Task: estimate the WC+SOC result for NbP (#187) (-2.25% biaxial strain in the (10-10) plane, other dimensions held).
Answer: electronic density of states near the Fermi level (within about 0.2 eV) 0.317 states/eV per atom and average Fermi velocity 3.277 10⁵ m/s

Q: What does revTPSS give for PaN (P63mc)?
A: The electronic density of states near the Fermi level (within about 0.2 eV) is 1.239 states/eV per atom, the average Fermi velocity is 2.008 10⁵ m/s and the energy relative to the rock-salt phase is 640.7 meV per atom.

Task: estimate the LDA result for a two-dimensional structure of MoSnS2Se2.
Answer: electronic density of states near the Fermi level (within about 0.2 eV) 0.361 states/eV per atom

Task: estimate the PBE result for Bi2MnFeO6 (#146).
Answer: electronic density of states near the Fermi level (within about 0.2 eV) 0.384 states/eV per atom, spin polarization P close to the Fermi level -100 % and maximum local spin moment 3.689 μ_B

Task: estimate the LAK result for NbSn2S6 (#164) (at 3 GPa).
Answer: electronic density of states near the Fermi level (within about 0.2 eV) 0.250 states/eV per atom

Q: What does r2SCAN give for RuSi2 (Fm-3m) (on the lattice of NiSi2)?
A: The electronic density of states near the Fermi level (within about 0.2 eV) is 0.587 states/eV per atom and the average Fermi velocity is 6.597 10⁵ m/s.

Task: estimate the PBE result for PbAs (#187).
Answer: electronic density of states near the Fermi level (within about 0.2 eV) 0.627 states/eV per atom and average Fermi velocity 8.902 10⁵ m/s

Task: estimate the PBEsol result for Sn2HfRuO6 (#123) (at 8 GPa).
Answer: electronic density of states near the Fermi level (within about 0.2 eV) 0.379 states/eV per atom, spin polarization P close to the Fermi level 9.96 % and maximum local spin moment 0.598 μ_B

Task: estimate the r2SCAN result for Pb3Si5 (#38).
Answer: electronic density of states near the Fermi level (within about 0.2 eV) 0.234 states/eV per atom

Q: What does optB88-vdW give for CdSn2CuO4 (#99) (at 1 GPa) (remark: doubtful)?
A: The electronic density of states near the Fermi level (within about 0.2 eV) is 0.192 states/eV per atom.

Q: What does r2SCAN give for Ni3In2Sb2 (#12) (+1.5% biaxial strain in the (001) plane)?
A: The electronic density of states near the Fermi level (within about 0.2 eV) is 0.362 states/eV per atom, the strain energy E_s is 3.272 meV per atom and the direction-averaged in-plane stress σ_ip (positive for tension) is 2.115 GPa.

Q: What does LDA give for SnReS2Te2 (P3m1)?
A: The electronic density of states near the Fermi level (within about 0.2 eV) is 0.718 states/eV per atom.

Task: estimate the RPBE result for Mn6AgZnN2 (#123) (+3% uniaxial strain along [110], other dimensions held).
Answer: electronic density of states near the Fermi level (within about 0.2 eV) 0.888 states/eV per atom, spin polarization P close to the Fermi level 6.59 % and maximum local spin moment 3.085 μ_B

Q: What does WC give for TaAlB4 (#47)?
A: The electronic density of states near the Fermi level (within about 0.2 eV) is 0.206 states/eV per atom.

Q: What does PBEsol give for PdNiGeSi (Pm) (+4.5% biaxial strain in the (001) plane)?
A: The electronic density of states near the Fermi level (within about 0.2 eV) is 0.264 states/eV per atom, the strain energy E_s is 34.70 meV per atom and the direction-averaged in-plane stress σ_ip (positive for tension) is 8.045 GPa.

Task: estimate the PBEsol result for Ga2AsBi (#160) (on the lattice of Ga2AsSb).
Answer: electronic density of states near the Fermi level (within about 0.2 eV) 0.098 states/eV per atom